First-principles data

r2SCAN+rVV10 gives AuSBr (P2₁/c) a layer exfoliation energy of 16.5 meV/Å^2, a per-atom exfoliation energy of 65 meV per atom, an ionisation energy of the monolayer of 7.05 eV and a monolayer electron affinity of 5.61 eV.
r2SCAN+rVV10 with HSE06 band edges gives interstitial H in BiCuS2 (Pnma) (in the growth that favours it most) an E_f(q = +1, EF = E_VBM) of 0.69 eV, an E_f(q = 0, EF = E_VBM) of 1.73 eV and an E_f(q = -1, EF = E_VBM) of 2.43 eV.
DD-RSH-CAM predicts that a Se vacancy defect (VSe) in Na₃Tm₂InSe₆ (C2/m) (Wyckoff position 8j (0.24, 0.34, 0.73)) (remark: further charges may be stable; 4f levels left out) has a charge-state transition level (0/+2) referenced to the VBM of 1.76 eV and a charge-state transition level (0/+2) under the CBM of 0.91 eV.
r2SCAN with HSE06 band edges gives Co replacing Nb (CoNb) in baddeleyite-type NbON (P2₁/c) (remark: further charges may be stable) a charge-state transition level (0/+1) referenced to the VBM of 0.63 eV, a donor ionization energy (0/+1) of 2.13 eV, an acceptor ionization energy (-1/0) of 1.17 eV, a charge-state transition level (-1/0) under the CBM of 1.59 eV, a charge-state transition level (-2/-1) referenced to the VBM of 1.48 eV and a charge-state transition level (-2/-1) under the CBM of 1.28 eV.
r2SCAN on a learned potential's paths gives interstitial S (Sᵢ) diffusion in Sc₃AsS₂ (P3̄m1) (path: the easiest that leads in all three directions) a migration barrier Em for 3D percolation of 0.95 eV.
r2SCAN+rVV10 predicts that Bi₃ScSe₆(101̄) (P2₁/m) (terminated by Bi (out of BiSe) over Se (out of BiSe) and Se, from the bulk band edges) has an electron affinity (EA) of 3.68 eV.
r2SCAN with HSE06 band edges gives Na on Ga's site in NaGaO2 (Pna21) an E_ZPL (electron capture, initial charge -1) of 1.22 eV, an E_rel (e⁻ capture at q = -1) of 0.96 eV, an average phonon energy for electron capture in charge state -1 of 53 meV, a lower-bound estimate of the Huang–Rhys parameter S for electron trapping in charge state -1 of 17.9 and a classical CC-diagram barrier to nonradiative electron trapping by a defect of charge -1 of 0.02 eV.
r2SCAN with HSE06 band edges predicts that Ni replacing Sc (NiSc) in Y₃ScO₆ (Ia3̄) has an E_ZPL (electron capture, initial charge 0) of 3.59 eV, an E_rel (e⁻ capture at q = 0) of 1.21 eV, an average phonon energy for electron capture in charge state 0 of 59 meV, a lower-bound estimate of the Huang–Rhys parameter S for electron trapping in charge state 0 of 20.3, a classical CC-diagram barrier to nonradiative electron trapping by a defect of charge 0 of 1.17 eV and a photoluminescence peak energy for radiative recombination of a conduction-band electron with the defect in charge state 0 of 2.38 eV.
r2SCAN+rVV10 with HSE06 band edges predicts that an Au vacancy defect (VAu) in BaLaAuSeS₂ (Cmcm) (remark: further charges may be stable) has an acceptor ionization energy (-1/0) of 0.09 eV and a charge-state transition level (-1/0) under the CBM of 2.34 eV.
r2SCAN with HSE06 band edges predicts that F replacing O (FO) in KNaSmTaO₅ (P4/nmm) (Wyckoff 8j, (x, y, z) = (0.02, 0.02, 0.67), defect E_f minimized over growth conditions) (remark: further charges may be stable) has a defect formation energy with EF halfway between the VBM and CBM of -0.58 eV.
r2SCAN gives a neutral B vacancy defect (VB) in MgB₄ (Pnma) (8d site (0.13, 0.06, 0.44), B-rich conditions) a ΔEf of 3.05 eV.
r2SCAN predicts that marcasite-type FeSe₂(010) (Pnnm) (terminated by Se over Fe, from the bulk band edges) has an electron affinity (EA) of 4.23 eV.